Calculated properties

compound & symmetry & system & theory & remark & result \\
\hline
rock-salt chromium monocarbide & - & +1.6% biaxial strain in the (110) plane, other dimensions held & optB88-vdW & - & electronic DOS in a window of about ±0.2 eV centered on the Fermi energy 0.893 states/eV per atom; ⟨vF⟩ 2.439 10⁵ m/s; degree of spin polarisation around EF 57.03 %; largest on-site spin moment 1.715 Bohr magnetons \\
CaAg3B (calcium silver boride) & P-6m2 & - & DFT (PBEsol) & - & electronic DOS in a window of about ±0.2 eV centered on the Fermi energy 0.406 states/eV per atom; GH 23.25 GPa; aggregate Young's modulus Y (VRH) 63.70 GPa; C11 156.3 GPa; C12 75.41 GPa; C13 53.49 GPa \\
intermetallic MgTi2Pt2 & Immm & on the lattice of MgSc2Pt2 & HSE06 hybrid DFT & - & electronic DOS in a window of about ±0.2 eV centered on the Fermi energy 0.496 states/eV per atom; degree of spin polarisation around EF -12.56 %; largest on-site spin moment 1.029 Bohr magnetons \\
Au4BC & P4/mmm & - & r2SCAN meta-GGA & - & electronic DOS in a window of about ±0.2 eV centered on the Fermi energy 0.508 states/eV per atom \\
B1 indium arsenide & - & -4.5% uniaxial strain along [110] & r2SCAN+D3(BJ) & - & electronic DOS in a window of about ±0.2 eV centered on the Fermi energy 0.492 states/eV per atom; ⟨vF⟩ 7.984 10⁵ m/s; applied uniaxial stress (σ > 0 for tension) -4.014 GPa \\
Zr4C3N & Cmmm & - & DFT (PBEsol) & - & electronic DOS in a window of about ±0.2 eV centered on the Fermi energy 0.199 states/eV per atom \\
ZrNbSiC & P-6m2 & on the lattice of ZrNbAlC & HISS & - & electronic DOS in a window of about ±0.2 eV centered on the Fermi energy 0.371 states/eV per atom \\
RbLiHgF6 (rubidium lithium mercury fluoride) & P312 & - & M11-L & - & electronic DOS in a window of about ±0.2 eV centered on the Fermi energy 1.123 states/eV per atom \\
MgGe2HgTe4 & P2/m & - & DFT (PBEsol) & - & electronic DOS in a window of about ±0.2 eV centered on the Fermi energy 0.273 states/eV per atom; GH 22.72 GPa; aggregate Young's modulus Y (VRH) 59.86 GPa; VRH Poisson's ratio 0.317; longitudinal sound speed in the polycrystalline material 3.487 km s⁻¹; aggregate shear-wave velocity VS 1.804 km s⁻¹ \\
Zn7Sb (zinc antimonide) & P-6m2 & - & HSE06 hybrid DFT & doubtful & electronic DOS in a window of about ±0.2 eV centered on the Fermi energy 0.334 states/eV per atom \\
α-tin & - & -0.8% uniaxial strain along [001] & WC & - & electronic DOS in a window of about ±0.2 eV centered on the Fermi energy 0.080 states/eV per atom \\
C15b SnCu4Mg & - & +2% biaxial strain in the (001) plane, other dimensions held & r2SCAN meta-GGA & - & electronic DOS in a window of about ±0.2 eV centered on the Fermi energy 0.148 states/eV per atom; strain energy per atom 8.996 meV per atom; average in-plane stress (σxx + σyy)/2 (tensile > 0) 4.777 GPa \\
PtAu3 & C2/m & +1.2% biaxial strain in the (001) plane & SG4 & - & electronic DOS in a window of about ±0.2 eV centered on the Fermi energy 0.400 states/eV per atom; ⟨vF⟩ 7.553 10⁵ m/s; strain energy per atom 1.713 meV per atom; average in-plane stress (σxx + σyy)/2 (tensile > 0) 1.514 GPa \\
TiAl4 & R-3m & - & HSE06 hybrid DFT & - & electronic DOS in a window of about ±0.2 eV centered on the Fermi energy 0.368 states/eV per atom \\
intermetallic Ta3Pb & P4/mmm & - & WC & - & electronic DOS in a window of about ±0.2 eV centered on the Fermi energy 0.572 states/eV per atom; ⟨vF⟩ 3.997 10⁵ m/s \\
Ti2VSi3 (titanium vanadium silicide) & Amm2 & at 4 GPa & r2SCAN meta-GGA & - & electronic DOS in a window of about ±0.2 eV centered on the Fermi energy 0.539 states/eV per atom \\
CoPdNi4 & P3m1 & -1.2% uniaxial strain along [11-20] & r2SCAN meta-GGA & - & electronic DOS in a window of about ±0.2 eV centered on the Fermi energy 1.123 states/eV per atom; degree of spin polarisation around EF -72.75 %; largest on-site spin moment 2.011 Bohr magnetons; strain energy per atom 1.413 meV per atom; applied uniaxial stress (σ > 0 for tension) -3.334 GPa \\
intermetallic Ni2CuAl & I4/mmm & +0.5% biaxial strain in the (001) plane & HSE06 hybrid DFT & - & electronic DOS in a window of about ±0.2 eV centered on the Fermi energy 0.212 states/eV per atom; ⟨vF⟩ 10.25 10⁵ m/s; strain energy per atom 0.335 meV per atom; average in-plane stress (σxx + σyy)/2 (tensile > 0) 0.713 GPa \\
intermetallic LiZrBi & P4/nmm & - & DFT (PBEsol) & - & electronic DOS in a window of about ±0.2 eV centered on the Fermi energy 0.965 states/eV per atom; C11 33.79 GPa; C12 31.17 GPa; C13 17.99 GPa; C33 78.91 GPa; C44 0.31 GPa \\
intermetallic VNi2Zn & P4/mmm & - & r2SCAN-L & - & electronic DOS in a window of about ±0.2 eV centered on the Fermi energy 0.662 states/eV per atom; ⟨vF⟩ 3.716 10⁵ m/s \\
intermetallic Ta3W2Ni & P4/mmm & - & HSE06 hybrid DFT & - & electronic DOS in a window of about ±0.2 eV centered on the Fermi energy 0.684 states/eV per atom; GH 63.77 GPa; aggregate Young's modulus Y (VRH) 175.8 GPa; C11 349.8 GPa; C12 227.9 GPa; C13 155.5 GPa \\
Nb3S5Te & Cm & - & rVV10 & - & electronic DOS in a window of about ±0.2 eV centered on the Fermi energy 0.988 states/eV per atom \\
L12 Pt3Ti & Pm-3m & - & r2SCAN+SOC & - & electronic DOS in a window of about ±0.2 eV centered on the Fermi energy 0.343 states/eV per atom \\
Nb2MoCN2 & I4/mmm & - & DFT (PBEsol) & - & electronic DOS in a window of about ±0.2 eV centered on the Fermi energy 0.511 states/eV per atom; GH 153.7 GPa; aggregate Young's modulus Y (VRH) 397.1 GPa; C11 553.1 GPa; C12 311.6 GPa; C13 139.6 GPa \\
intermetallic Mg5Zn & R32 & - & DFT (PBEsol) & - & electronic DOS in a window of about ±0.2 eV centered on the Fermi energy 0.326 states/eV per atom; polarization-averaged intraband plasma energy 6.688 eV; Drude ħω_p (ab-plane component) 6.395 eV; c-axis Drude plasma frequency 7.237 eV; orientation-averaged ρλ product 11.75 10⁻¹⁶ Ω m²; resistivity–mean free path product in the basal plane 12.61 10⁻¹⁶ Ω m² \\
Rh2GaGe (rhodium gallium germanide) & Fm-3m & on the lattice of Co2GaGe & DFT-LDA & - & electronic DOS in a window of about ±0.2 eV centered on the Fermi energy 0.818 states/eV per atom; ⟨vF⟩ 2.982 10⁵ m/s \\
Pd5AuCu2 & I4/mmm & - & r2SCAN meta-GGA & - & electronic DOS in a window of about ±0.2 eV centered on the Fermi energy 0.815 states/eV per atom \\
intermetallic Ta2VRh & P4/mmm & - & rSCAN & - & electronic DOS in a window of about ±0.2 eV centered on the Fermi energy 0.818 states/eV per atom; ⟨vF⟩ 3.459 10⁵ m/s \\
intermetallic Ti2Sn & I4/mmm & - & rev-vdW-DF2 & - & electronic DOS in a window of about ±0.2 eV centered on the Fermi energy 1.175 states/eV per atom; ⟨vF⟩ 1.941 10⁵ m/s \\
intermetallic ScV2Ga4 & I4/mmm & - & DFT-LDA & - & electronic DOS in a window of about ±0.2 eV centered on the Fermi energy 0.516 states/eV per atom \\
TaNiAl & Imma & on the lattice of TaAgAl & rev-vdW-DF2 & - & electronic DOS in a window of about ±0.2 eV centered on the Fermi energy 1.199 states/eV per atom \\
LaCuSi (lanthanum copper silicide) & P63/mmc & - & WC & - & electronic DOS in a window of about ±0.2 eV centered on the Fermi energy 0.540 states/eV per atom \\